HSE06-D3(BJ)//r2SCAN+rVV10 run on a-SiO2 (4.1 OH/nm²), reaction WF6 → WF5* + F* at a full inhibitor layer of bis(dimethylamino)dimethylsilane (bound by SiMe2(NMe2)2 + H* → SiC4H12N* + C2H7N; 2.1 per nm²), 1.45 nm² cell (remark: not checked against measurements; an unconfirmed saddle; one patch of a glass that a learned potential made; the slab has a lower form) finished: TS energy relative to separated reactants = 1.28 eV, activation energy from the adsorbed state = 1.74 eV, ΔE_TS, inhibited minus uninhibited surface, each at its best site = 0.85 eV
optB88-vdW//r2SCAN+rVV10 run on pristine TiN(100), reaction [C4H7O]* + Hf(NMe2)4 → NMe2* + [C4H7O]Hf(NMe2)3* (Hf(NMe2)4 = tetrakis(dimethylamido)hafnium) at a full inhibitor layer of butanal (bound by butanal → C4H7O* + ½ H2; 5.6 per nm²), less one molecule per cell,, 1.78 nm² cell (remark: not checked against measurements; an unconfirmed saddle) finished: TS energy relative to separated reactants = 0.79 eV, activation energy from the adsorbed state = 1.83 eV
optB88-vdW//r2SCAN+rVV10 run on a-Al2O3 (7.2 OH/nm²), reaction O-[C3H9Si]* + MoCl5 → O-MoCl4* + [C3H9Si]Cl at a full inhibitor layer of (dimethylamino)trimethylsilane (bound by SiMe3(NMe2) + H* → SiC3H9* + C2H7N; 2.7 per nm²), 1.11 nm² cell (remark: not checked against measurements; one patch of a glass that a learned potential made; the slab has a lower form) finished: TS energy relative to separated reactants = 0.58 eV, activation energy from the adsorbed state = 1.47 eV, reaction energy from the separated reactants to the adsorbed products = -1.23 eV, energy of the separated products relative to the separated reactants = -0.53 eV
HSE06-D3(BJ)//r2SCAN+rVV10 run on amorphous Si3N4 with 4.3 NH2 and 4.3 NH per nm², reaction [C4H10O3Si]H* + HfCl4 → [C4H10O3Si]HfCl3* + HCl at a full inhibitor layer of butyltrihydroxysilane (bound by Si(nBu)(OH)3 + NH2* → SiC4H11O3* + NH3; 3.4 per nm²), 1.16 nm² cell (remark: not checked against measurements; from a constrained structure, not a true saddle; its edge-sharing tetrahedra may be unusually reactive; one patch of a glass that a learned potential made; the slab has a lower form; the top may be a constrained point on the way into the layer) finished: TS energy relative to separated reactants = -0.60 eV
optB88-vdW//r2SCAN+rVV10 run on bare tungsten(110), reaction HfCl4 → HfCl3* + Cl* at a full inhibitor layer of diethyl sulfide (bound by Et2S → C2H5S* + C2H5*; 2.7 per nm²), 1.48 nm² cell (remark: not checked against measurements; the top may be a constrained point on the way into the layer) finished: TS energy relative to separated reactants = 0.09 eV, ΔE_TS, inhibited minus uninhibited surface, each at its best site = 2.54 eV
rev-vdW-DF2//r2SCAN+rVV10 run on bare copper(111), reaction C6H6N* + H2 → aniline + H* at a full inhibitor layer of aniline (bound by aniline → C6H6N* + ½ H2; 5.4 per nm²), 1.48 nm² cell (remark: r2SCAN+rVV10 missed its lab check on layers' densities and losses; a higher saddle may lie on the way) finished: TS energy relative to separated reactants = 0.59 eV, max ΔE‡ from a minimum on the path = 0.39 eV
rev-vdW-DF2//r2SCAN+rVV10 run on bare ruthenium(0001), reaction RuCp2 → C10H9Ru* + H* (by C-H scission; RuCp2 = bis(cyclopentadienyl)ruthenium) at a full inhibitor layer of trimethoxy(propyl)silane (bound by Si(nPr)(OMe)3 → SiC6H15O3* + ½ H2; 1.9 per nm²), 1.57 nm² cell (remark: not checked against measurements; the inhibitors move aside, over an unknown barrier) finished: TS energy relative to separated reactants = 0.60 eV, activation energy from the adsorbed state = 1.22 eV, ΔE_TS, inhibited minus uninhibited surface, each at its best site = 2.31 eV, reaction energy from the separated reactants to the adsorbed products = -0.02 eV
PBE0-D3(BJ) on r2SCAN+rVV10 geometries run on a-HfSiO4, reaction Si-O + H2 → Si-H + H-O of one molecule with one Si-O bond, at one 1.65 Å bond picked as typical, with the attacked Si bonded to 4 O, and the leaving O to 1 Si and 2 Hf at angles of 95° and 127° to the bond (remark: barely checked against measurements; a learned potential made the glass; other bonds change too; probably about 0.2 eV too low, to judge by coupled cluster on molecules; the search is unsure in glasses with a metal; a higher saddle may lie on the way) finished: E_TS (vs. free gas + empty glass) = 2.55 eV, E_act with respect to the molecule's most favorable state next to the bond = 2.66 eV